First-principles data

Boltzmann equation in r2SCAN+U run on RaMn2O(PO4)2 (space group C2, No. 5) finished: κC/(κP + κC) at room temperature (r2SCAN+U phonon BTE) = 9.06 %, average phonon linewidth-to-frequency ratio at room temperature from the Boltzmann transport equation with r2SCAN+U = 2.07 %
Boltzmann equation in r2SCAN+U run on NiV2O6 (space group C2/c, No. 15) finished: κC/(κP + κC) at room temperature (r2SCAN+U phonon BTE) = 15.87 %, average phonon linewidth-to-frequency ratio at room temperature from the Boltzmann transport equation with r2SCAN+U = 2.96 %